Simulation summary

With PBEsol, we obtain for RuPSe (space group P2$_{1}$/c) a bulk modulus of 172 GPa.
Calculations on the strontium lanthanum silver phosphide SrLaAg$_{2}$P$_{2}$ (space group P$\bar{3}$m1) with HSE06 yield a bulk modulus of 71 GPa.
Calculations on the zinc nitride ZnN$_{6}$ (space group C2) with PET-MAD-S 1.6 (machine-learned potential) yield a bulk modulus of 19 GPa.
With PBEsol+SOC, we obtain for K$_{2}$H$_{2}$S (space group C2/c) a bulk modulus of 20 GPa.
With HISS, we obtain for Na$_{2}$Ga$_{2}$S$_{3}$Se (space group C2) a bulk modulus of 39 GPa.
Calculations on SnGe$_{8}$Si$_{3}$ (space group P3m1) with PET-OMAD-S (machine-learned potential) yield a bulk modulus of 66 GPa.
With PBEsol, we obtain for the lead bismuth oxide Pb$_{4}$Bi$_{2}$O (space group I4/mmm) a bulk modulus of 52 GPa.
Calculations on the titanium vanadium carbide TiVC$_{2}$ (space group P$\bar{6}$m2) with PET-OMAD-S (machine-learned potential) yield a bulk modulus of 221 GPa.
With PBEsol, we obtain for InGa$_{2}$P$_{2}$Sb (space group Imm2) a bulk modulus of 65 GPa.
Calculations on BaZnGa (space group P4/nmm) with PBEsol yield a bulk modulus of 27 GPa.
With PET-OMAD-S (machine-learned potential), we obtain for intermetallic BaPdZn$_{2}$ (space group R3m) a bulk modulus of 48 GPa.
With PBEsol, we obtain for Hf$_{2}$Ti$_{2}$CN$_{2}$ (space group Imm2) a bulk modulus of 228 GPa.
Calculations on ZrFe5 (space group F-43m) with EAM (force field) yield a bulk modulus of 204 GPa.
Calculations on Heusler HfPd$_{2}$Sn (space group Fm$\bar{3}$m) with HSE06 yield a bulk modulus of 162 GPa.
Calculations on the potassium cadmium phosphide KCdP (space group P6$_{3}$/mmc) with vdW-DF3-opt1 yield a bulk modulus of 34 GPa.
Calculations on the indium aluminum gallium oxide In$_{2}$AlGaO$_{6}$ (space group Cm) with rVV10 yield a bulk modulus of 73 GPa.
With PBEsol, we obtain for intermetallic Fe$_{8}$In (space group I4/mmm) a bulk modulus of 158 GPa.
Calculations on FePdAl2 (space group P4/mmm) with MACE-MPA-0 (machine-learned potential) yield a bulk modulus of 176 GPa.
With MACE-MPA-0 (machine-learned potential), we obtain for LiNaSO$_{4}$ (space group I$\bar{4}$) a bulk modulus of 37 GPa.
With PBEsol, we obtain for Cu$_{3}$AgGe$_{2}$Se$_{2}$Te$_{4}$ (space group P1) a bulk modulus of 58 GPa.
With PBEsol, we obtain for the lead bismuth fluoride PbBiF$_{5}$ (space group C2/c) a bulk modulus of 44 GPa.
With Stillinger-Weber (force field), we obtain for HgZn$_{3}$TeSe$_{3}$ (space group Pm) a bulk modulus of 66 GPa.
With r2SCAN, we obtain for the magnesium beryllium oxide MgBe$_{3}$O$_{4}$ (space group Cm) a bulk modulus of 185 GPa.
With PBEsol, we obtain for TaZr$_{3}$CN$_{3}$ (space group P4mm) a bulk modulus of 279 GPa.